Simulation summary

[r²SCAN+rVV10] Ti5NiGa4 [P4/mmm], (110) surface, 7.8 Å film (remark: doubtful: it includes the strain energy of another functional's geometry): surface energy σ = 1.91 J m-2
[HSE06] EuLaI4 [#15]: spin polarization near E_F = 18.91 %, largest on-site spin moment = 6.994 μB
[PBEsol+DMFT] Nb8Ir [Fmmm]: maximum long-time d-shell magnetic moment in the paramagnetic phase = 0.103 μB, largest instantaneous d-shell magnetic moment = 1.733 μB, quasiparticle mass enhancement = 1.099
[vdW-DF2] MnFe2Pt8 [#12]: calculated energy band gap = 0.00 eV
[vdW-DF2] (100)-oriented Cd3Hg2S4Te surface [#44], d_slab = 8.5 Å (remark: doubtful: it includes the strain energy of another functional's geometry): surface energy σ = 0.32 J m-2
[r²SCAN+D3(BJ)] Pd2Te3 [R-3m]: electronic DOS in a window of about ±0.4 eV centered on the Fermi energy = 0.514 states/eV per atom
[HSE06] (001)-oriented KLiCu2Cl4 surface [#23], d_slab = 8.0 Å: ionization potential = 6.43 eV
[PBEsol] (010)-oriented CaScNi2Al4 surface [#38], d_slab = 8.0 Å: work function Φ = 4.01 eV